Computed values

Within HISS, the H interstitial near the amorphous Al2O3/bixbyite In2O3(001) interface (0.9 Å into the bixbyite In2O3 from interface 1, bonded to 1 O at charge +1, bonded to 1 Al + 1 In at charge -1) (remark: one site in one model; shallow levels aren't counted; includes a wider rearrangement of the stack; its depth differs with its charge) is found to have a stable charge state across the band gap of bixbyite In2O3 of 1 e.